cubic ScHfMo₄ [#216] / PBEsol / polarization-averaged intraband plasma energy: 5.130 eV / ρ × λ (directional average): 9.906 10⁻¹⁶ Ω m² / ν_H: 0.348 / longitudinal wave speed c_L in a polycrystal: 5.391 km s⁻¹ / polycrystalline transverse sound velocity: 2.603 km s⁻¹ / Debye temperature derived from elastic moduli: 335.1 K
ScYIr4 [F-43m] / PBEsol / polarization-averaged intraband plasma energy: 2.571 eV / ρ × λ (directional average): 22.04 10⁻¹⁶ Ω m² / ν_H: 0.311 / longitudinal wave speed c_L in a polycrystal: 4.935 km s⁻¹ / polycrystalline transverse sound velocity: 2.582 km s⁻¹ / Debye temperature derived from elastic moduli: 334.6 K
CuNbGe [I4/mmm] / PBEsol (remark: doubtful) / polarization-averaged intraband plasma energy: 3.114 eV / ω_p (basal plane): 3.271 eV / Drude plasma frequency for light polarized along c: 2.774 eV / ρλ along the c-axis: 35.37 10⁻¹⁶ Ω m²
TiAg2 [Cmcm] / PBEsol (remark: not the ground state; doubtful) / polarization-averaged intraband plasma energy: 3.005 eV
orthorhombic ordered LaAl₁.₅Ga₀.₅ [#25] / PBEsol / polarization-averaged intraband plasma energy: 3.533 eV / ρ × λ (directional average): 18.93 10⁻¹⁶ Ω m²
cubic CaAu₅ [#216], fixed SrAu₅ cell / PBEsol / polarization-averaged intraband plasma energy: 4.389 eV / ρ × λ (directional average): 19.99 10⁻¹⁶ Ω m²
MgScY [I4mm] / r²SCAN / polarization-averaged intraband plasma energy: 2.430 eV / ω_p (basal plane): 2.409 eV / Drude plasma frequency for light polarized along c: 2.472 eV / ρ × λ (directional average): 22.36 10⁻¹⁶ Ω m² / basal-plane resistivity scaling figure of merit (ρ_0λ): 23.46 10⁻¹⁶ Ω m² / ρλ along the c-axis: 20.43 10⁻¹⁶ Ω m²
Be2Zn [Fd-3m] / PBEsol / polarization-averaged intraband plasma energy: 4.811 eV / ρ × λ (directional average): 19.00 10⁻¹⁶ Ω m² / ν_H: 0.215 / longitudinal wave speed c_L in a polycrystal: 6.934 km s⁻¹ / polycrystalline transverse sound velocity: 4.177 km s⁻¹ / Debye temperature derived from elastic moduli: 644.8 K
cubic InCuSb [#216] / r²SCAN / polarization-averaged intraband plasma energy: 7.370 eV / ρ × λ (directional average): 10.54 10⁻¹⁶ Ω m²
trigonal Cd₅Cu [#164] / PBEsol / polarization-averaged intraband plasma energy: 8.476 eV / ω_p (basal plane): 8.834 eV / Drude plasma frequency for light polarized along c: 7.712 eV / ρ × λ (directional average): 9.156 10⁻¹⁶ Ω m² / basal-plane resistivity scaling figure of merit (ρ_0λ): 8.381 10⁻¹⁶ Ω m² / ρλ along the c-axis: 11.23 10⁻¹⁶ Ω m²
tetragonal LaYSbC₂ [#107] / r²SCAN / polarization-averaged intraband plasma energy: 4.870 eV / ω_p (basal plane): 5.900 eV / Drude plasma frequency for light polarized along c: 1.243 eV / ρ × λ (directional average): 15.85 10⁻¹⁶ Ω m² / basal-plane resistivity scaling figure of merit (ρ_0λ): 10.83 10⁻¹⁶ Ω m² / ρλ along the c-axis: 217.2 10⁻¹⁶ Ω m²
rhombohedral Ti₂IrNi₃ [#166] / PBEsol (remark: doubtful) / polarization-averaged intraband plasma energy: 2.916 eV / ω_p (basal plane): 2.836 eV / Drude plasma frequency for light polarized along c: 3.071 eV
cubic TiNbV₄ [#216] / PBEsol / polarization-averaged intraband plasma energy: 3.751 eV / ρ × λ (directional average): 6.610 10⁻¹⁶ Ω m² / ν_H: 0.445 / longitudinal wave speed c_L in a polycrystal: 5.602 km s⁻¹ / polycrystalline transverse sound velocity: 1.759 km s⁻¹ / Debye temperature derived from elastic moduli: 244.6 K
cubic CuAg₃ [#221] / PBEsol / polarization-averaged intraband plasma energy: 8.479 eV / ρ × λ (directional average): 8.620 10⁻¹⁶ Ω m² / ν_H: 0.361 / longitudinal wave speed c_L in a polycrystal: 4.157 km s⁻¹ / polycrystalline transverse sound velocity: 1.936 km s⁻¹ / Debye temperature derived from elastic moduli: 260.9 K
tetragonal Au₂Al [#140], fixed Au₂In cell / PBEsol / polarization-averaged intraband plasma energy: 6.403 eV / ω_p (basal plane): 5.729 eV / Drude plasma frequency for light polarized along c: 7.572 eV / ρ × λ (directional average): 12.19 10⁻¹⁶ Ω m² / basal-plane resistivity scaling figure of merit (ρ_0λ): 14.07 10⁻¹⁶ Ω m² / ρλ along the c-axis: 9.613 10⁻¹⁶ Ω m²
trigonal AuAg₄In [#156] / PBEsol / polarization-averaged intraband plasma energy: 7.321 eV / ω_p (basal plane): 7.321 eV / Drude plasma frequency for light polarized along c: 7.323 eV / ρ × λ (directional average): 10.98 10⁻¹⁶ Ω m² / basal-plane resistivity scaling figure of merit (ρ_0λ): 10.44 10⁻¹⁶ Ω m² / ρλ along the c-axis: 12.24 10⁻¹⁶ Ω m²
tetragonal TiZrGe [#129] / r²SCAN / polarization-averaged intraband plasma energy: 3.708 eV / ω_p (basal plane): 4.035 eV / Drude plasma frequency for light polarized along c: 2.946 eV / ρ × λ (directional average): 14.39 10⁻¹⁶ Ω m² / basal-plane resistivity scaling figure of merit (ρ_0λ): 12.46 10⁻¹⁶ Ω m² / ρλ along the c-axis: 20.88 10⁻¹⁶ Ω m²
hexagonal Cd₅Ag [#187], fixed Au₅Ag cell / r²SCAN / polarization-averaged intraband plasma energy: 7.710 eV / ω_p (basal plane): 7.212 eV / Drude plasma frequency for light polarized along c: 8.620 eV / ρ × λ (directional average): 11.70 10⁻¹⁶ Ω m² / basal-plane resistivity scaling figure of merit (ρ_0λ): 12.38 10⁻¹⁶ Ω m² / ρλ along the c-axis: 10.54 10⁻¹⁶ Ω m²
tetragonal La₂CaAl [#123] / r²SCAN (remark: doubtful: two programs disagree under PBEsol) / polarization-averaged intraband plasma energy: 2.658 eV / Drude plasma frequency for light polarized along c: 2.519 eV
YNbSi [P4/nmm] / PBEsol / polarization-averaged intraband plasma energy: 3.558 eV / ω_p (basal plane): 3.525 eV / Drude plasma frequency for light polarized along c: 3.623 eV / ρ × λ (directional average): 12.90 10⁻¹⁶ Ω m² / basal-plane resistivity scaling figure of merit (ρ_0λ): 12.93 10⁻¹⁶ Ω m² / ρλ along the c-axis: 12.84 10⁻¹⁶ Ω m²
cubic TiPtZnIn [#216] / PBEsol / polarization-averaged intraband plasma energy: 4.066 eV / ρ × λ (directional average): 13.47 10⁻¹⁶ Ω m² / ν_H: 0.423
TaCuRhZn [I-4m2] / PBEsol (remark: doubtful) / polarization-averaged intraband plasma energy: 2.942 eV / ω_p (basal plane): 3.044 eV / ρ × λ (directional average): 9.807 10⁻¹⁶ Ω m² / basal-plane resistivity scaling figure of merit (ρ_0λ): 9.649 10⁻¹⁶ Ω m²
tetragonal AlLaSn [#129] / PBEsol (remark: doubtful: two programs disagree under PBEsol) / polarization-averaged intraband plasma energy: 3.318 eV / ω_p (basal plane): 3.692 eV
cubic CaScZn₄ [#216] / PBEsol / polarization-averaged intraband plasma energy: 4.655 eV / ρ × λ (directional average): 12.98 10⁻¹⁶ Ω m² / ν_H: 0.241 / longitudinal wave speed c_L in a polycrystal: 4.906 km s⁻¹ / polycrystalline transverse sound velocity: 2.867 km s⁻¹ / Debye temperature derived from elastic moduli: 364.7 K
Ca3MgN [Pm-3m] / PBEsol / polarization-averaged intraband plasma energy: 3.575 eV / ρ × λ (directional average): 16.43 10⁻¹⁶ Ω m² / ν_H: 0.226 / longitudinal wave speed c_L in a polycrystal: 6.286 km s⁻¹ / polycrystalline transverse sound velocity: 3.740 km s⁻¹ / Debye temperature derived from elastic moduli: 425.8 K
orthorhombic ordered In₀.₅Al₀.₅Sb [#65] / r²SCAN / polarization-averaged intraband plasma energy: 6.794 eV / ρ × λ (directional average): 11.39 10⁻¹⁶ Ω m²
cubic SrZn₅ [#216] / r²SCAN / polarization-averaged intraband plasma energy: 6.706 eV / ρ × λ (directional average): 11.00 10⁻¹⁶ Ω m²
tetragonal NbV₂Au₃ [#123] / r²SCAN / polarization-averaged intraband plasma energy: 5.655 eV / ω_p (basal plane): 6.277 eV / Drude plasma frequency for light polarized along c: 4.139 eV / ρ × λ (directional average): 7.921 10⁻¹⁶ Ω m² / basal-plane resistivity scaling figure of merit (ρ_0λ): 6.176 10⁻¹⁶ Ω m² / ρλ along the c-axis: 18.22 10⁻¹⁶ Ω m²
tetragonal Zr₂AuAg [#139], fixed Zr₂AuZn cell / PBEsol (remark: doubtful) / polarization-averaged intraband plasma energy: 6.838 eV / ω_p (basal plane): 7.144 eV
orthorhombic La₂Al₃Ge [#25] / r²SCAN / polarization-averaged intraband plasma energy: 3.180 eV / ρ × λ (directional average): 25.19 10⁻¹⁶ Ω m²
trigonal GeSi₂C₂Sn [#156], +3.6% [11̄00]/[112̄0] shear strain / r²SCAN (remark: doubtful) / polarization-averaged intraband plasma energy: 2.508 eV
tetragonal BaSr₂CaPd [#123] / PBEsol (remark: doubtful) / polarization-averaged intraband plasma energy: 2.633 eV / ω_p (basal plane): 2.490 eV / Drude plasma frequency for light polarized along c: 2.899 eV